Computed values

At the DFT (r2SCAN) level, a Cu interstitial in Na₇Bi₃Nb₄O₂₁ (R3, #146) shows an interstitial copper binding energy of 0.19 eV, an effective volume of one added copper atom of 20.4 Å³ and a net cell magnetic moment change ΔM for one added Cu atom of 1 μ_B.
At the hybrid DFT (HSE06) level, Ba₃Sr₉Bi₄Br₁₂ (Pmmm, #47) shows a theoretical minimum vertical gap between the valence and conduction bands of 1.72 eV, a theoretical band gap with SOC of 1.36 eV, a density of 4.35 g/cm^3 and an energy relative to the most stable decomposition products of 49 meV per atom.